Computed values

- Sc₂GaN₃ in I4/mmm, uniaxial strain ε = -2.4% along [001]: PBEsol lowest zone-center optical phonon frequency (negative if imaginary) -57.92 cm^-1
- CoZnO2 in Cm, -3% biaxial strain in the (001) plane, other dimensions held: PBEsol mean nearest-neighbor separation 1.911 Å, shortest bond length from O to its first coordination sphere 1.888 Å, distance from O to its farthest first-shell neighbor 2.012 Å